DFT results

At the r2SCAN meta-GGA level, orthorhombic V2K2HF3Cl4 (Fmmm) (remark: doubtful: it includes the strain energy of another functional's geometry) shows an energy of mixing ΔE_mix (reference states: KVF2Cl2 and KVH2Cl2, both in space group P4/mmm) of 0.632 meV/atom.